Simulation summary

| crystal | symmetry | case | method | remark | result |
|---|---|---|---|---|---|
| gaseous Mo(NH2)⁺ | - | quintet, cation of: amidomolybdenum | ωB97X-D3(BJ) | - | r(Mo-N) 1.871 Å |
| IGZO | P2/m, no. 10 | Si on the Ga site paired with the O self-interstitial, Ga and Zn ordered in rows, charge +1, on the O site with 1 Ga at 1.94 Å and 3 In at 2.21 to 2.23 Å, atom: O with 1 O at 1.44 Å, 1 Si at 1.76 Å and 1 In at 2.26 Å, part of the defect | DFT (r2SCAN) | - | ground-state Bader charge of O -0.83 e |
| SiH2 adsorbed on hydroxylated α-Al2O3(0001), with 15.3 bridging OH per nm² | - | coverage 0.73 per nm², intact | r2SCAN+rVV10 | - | surface deformation energy 0.44 eV; ΔE_def of the adsorbate 0.01 eV; interaction term of the adsorption energy, with adsorbate and surface in their deformed geometries -2.44 eV; dispersion component of the adsorption energy from the nonlocal correlation functional -0.20 eV; ZPE change on adsorption 0.14 eV; highest harmonic wavenumber of the adsorbate 1995 cm-1 |
| gas-phase dissociation Al(OEt)2 → Al(OEt) + OEt | - | - | ωB97M-V//ωB97X-D3(BJ) | not checked against measurements; a structure keeps a stray imaginary mode | BDE(0 K) 2.45 eV |